{"formula": "orthorhombic LaY3Te4", "sg": "Cmmm", "case": "neutral vacant Y site (VY) (site 2 of 2), 32-atom cell", "xc": "DFT-PBEsol", "density of states within about 0.4 eV of the Fermi level [states/eV per atom]": 0.547}
{"formula": "tetragonal Sc5IrZn4", "sg": "P4/mmm", "case": "(101) face, 12.8 Å film", "xc": "DFT-PBEsol", "work function [eV]": 3.52}
{"formula": "orthorhombic Ti6WCo5", "sg": "Immm", "xc": "EAM (force field)", "shear modulus (Hill average) [GPa]": 34.60, "Young's modulus (Hill average) [GPa]": 95.60, "Poisson's ratio (Hill average)": 0.382, "longitudinal speed of sound in a polycrystal [km/s]": 5.025, "transverse speed of sound in a polycrystal [km/s]": 2.199, "elastic Debye temperature [K]": 301.0}
{"formula": "monoclinic ordered Bi2S0.5TeSe1.5", "sg": "Cm", "xc": "PET-MAD-S 1.6+D3(BJ) (machine-learned potential)", "shear modulus (Hill average) [GPa]": 18.02, "Young's modulus (Hill average) [GPa]": 45.97, "highest zone-centre vibration of the computed cell [cm⁻¹]": 226.1, "energy of mixing from Bi4STe5 and Bi4SSe5 in the Cm structure [meV/atom]": 9.574, "Poisson's ratio (Hill average)": 0.275}
{"formula": "HgZn3Se4", "sg": "Pmn21", "case": "P substituting for Se (site 1 of 3), 1 in 16", "xc": "DFT-r2SCAN", "calculated widest gap near the Fermi level [eV]": 1.142, "calculated gap between filled and empty levels [eV]": 0.000}
{"formula": "Rb2ThAg2Se4", "sg": "C2/m", "xc": "DSH", "calculated widest gap near the Fermi level [eV]": 2.478, "calculated gap between filled and empty levels [eV]": 2.478}
{"formula": "rhombohedral Ag2Al3", "sg": "R-3m", "case": "(10-11) face, 7.6 Å film", "xc": "DFT (LDA)", "work function [eV]": 4.31}
{"formula": "EuRh2Ge2", "sg": "I4/mmm", "case": "(100) surface, 8.2 Å film", "xc": "HSEsol", "remark": "doubtful: it includes the strain energy of another functional's geometry", "surface energy [J/m²]": 1.61}
{"formula": "triclinic ZnN6", "sg": "P1", "case": "P atom occupying a N lattice site (PN) (site 5 of 8), 1 in 24", "xc": "DFT-HSE06", "calculated widest gap near the Fermi level [eV]": 3.415, "calculated gap between filled and empty levels [eV]": 3.415}
{"formula": "Zr8Ga2BC", "sg": "P422", "xc": "OFR2", "remark": "doubtful: it includes the strain energy of another functional's geometry", "formation energy [eV per atom]": -0.41}
{"formula": "monoclinic HfSn2S6", "sg": "C2/m", "xc": "DFT-r2SCAN", "remark": "doubtful: it includes the strain energy of another functional's geometry", "formation energy [eV per atom]": -0.91}
{"formula": "triclinic La3AuS6", "sg": "P-1", "xc": "r²SCAN0", "calculated widest gap near the Fermi level [eV]": 2.545, "calculated gap between filled and empty levels [eV]": 2.545}
{"formula": "CdHg2Se3", "sg": "Cmc21", "xc": "DFT-PBEsol", "transverse speed of sound in a polycrystal [km/s]": 1.393, "elastic Debye temperature [K]": 152.7}
{"formula": "Ta12SnAu3", "sg": "Fm-3", "xc": "DFT-HSE06", "formation energy [eV per atom]": -0.08}
{"formula": "Mg2RhIn3", "sg": "Pmma", "case": "neutral Mg interstitial, 24-atom cell, from the pure elements", "xc": "TM", "remark": "doubtful: it includes the strain energy of another functional's geometry", "formation energy [eV]": 1.14}
{"formula": "Ti3In2", "case": "film, in (10-11) orientation,, about 8 Å thick ({411} on the underlying cubic axes), with Al for the outermost In", "xc": "DFT-PBEsol", "work function [eV]": 4.14}
{"formula": "orthorhombic Sc5AsSe4", "sg": "Immm", "case": "(100) face, 7.6 Å film", "xc": "MGGAC", "work function [eV]": 3.40}
{"formula": "tetragonal Rb2NaZrOF5", "sg": "I4mm", "xc": "DFT-PBEsol", "shear modulus (Hill average) [GPa]": 24.55, "Young's modulus (Hill average) [GPa]": 62.11, "elastic constant C44 [GPa]": 22.93, "transverse speed of sound in a polycrystal [km/s]": 2.454, "elastic Debye temperature [K]": 321.5}
{"formula": "monoclinic Sc3AsSe2", "sg": "C2/m", "case": "(010) face, 5.7 Å film", "xc": "DFT-PBEsol", "surface energy [J/m²]": 1.29}
{"formula": "Al2SiO5", "sg": "Pnnm", "case": "Hg substituting for Al (5-fold site), 1 in 8", "xc": "DFT-PBEsol", "substitution energy [eV]": 9.29}
{"formula": "rhombohedral Au2CuZn4", "sg": "R-3m", "case": "(0001) face, 13.6 Å film", "xc": "DFT-r2SCAN", "mean distance to the nearest neighbour [Å]": 2.543, "distance between the film's outermost nuclei [Å]": 11.53, "shortest distance between two atoms [Å]": 2.499}
{"formula": "rhombohedral ordered Mg0.25Cd0.75S0.5Se0.5", "sg": "R3m", "case": "Bi atom occupying a Mg lattice site (BiMg), 1 in 4", "xc": "DFT-HSE06", "calculated widest gap near the Fermi level [eV]": 1.090, "calculated gap between filled and empty levels [eV]": 0.495, "net spin moment of the cell [μB]": 1, "largest spin moment on one atom [μB]": 0.321}
{"formula": "cubic Al12Si", "sg": "Im-3", "case": "(001) face, 3.8 Å film", "xc": "r²SCAN+D3(BJ)", "surface energy [J/m²]": 1.15}
{"formula": "tetragonal Mg4AuCu", "sg": "I422", "xc": "DFT-HSE06", "density of states within about 0.4 eV of the Fermi level [states/eV per atom]": 0.307}
{"formula": "monoclinic La8Sb3As2S3", "sg": "C2/m", "xc": "WC", "volume [Å³ per atom]": 29.3}
{"formula": "monoclinic Ca2Pt2In", "sg": "C2/c", "case": "(100) face, 4.8 Å film", "xc": "DFT-HSE06", "calculated band gap [eV]": 0.00}
{"formula": "triclinic Sn3SbBi3", "sg": "P-1", "case": "Al atom occupying a Sn lattice site (AlSn) (site 2 of 3), 16.7% Al", "xc": "TM", "density of states within about 0.4 eV of the Fermi level [states/eV per atom]": 0.540}
{"formula": "tetragonal Pt2Au", "sg": "I4/mmm", "case": "(110) face, 9.9 Å film", "xc": "vdW-DF-cx", "remark": "doubtful: it includes the strain energy of another functional's geometry", "surface energy [J/m²]": 2.08}
{"formula": "orthorhombic Sr3Bi2O", "sg": "Cmcm", "case": "(110) face, 11.3 Å film", "xc": "SevenNet-0 (machine-learned potential)", "surface energy [J/m²]": 0.43}
{"formula": "Ag4Cu3Al", "sg": "R3m", "case": "(11-20) surface, 5.6 Å film", "xc": "DFT (LDA)", "remark": "doubtful: it includes the strain energy of another functional's geometry", "surface energy [J/m²]": 1.62}
{"formula": "SrAu2SiSe4", "sg": "I222", "case": "(100) surface, 6.6 Å film", "xc": "DFT-HSE06", "surface energy [J/m²]": 0.25}
{"formula": "cubic copper(I) tetracyanoborate", "sg": "P-43m", "case": "Hf atom occupying a Cu lattice site (HfCu), 1 in 4", "xc": "DFT (LDA)", "net spin moment of the cell [μB]": 1, "largest spin moment on one atom [μB]": 0.379}